First-principles data

Crystal  Symmetry  Functional  Result
RhRuTe6  P-1  r2SCAN+rVV10  resistivity–mean free path product along the worst axis 39.7 ×10⁻¹⁶ Ω m²
In3Tl5Se8  No. 111  r2SCAN+rVV10  ΔE_hull 1 meV atom⁻¹; cohesive energy 3.17 eV/atom; ρ 7.42 g/cm3; ΔE_f with SOC -0.552 eV/atom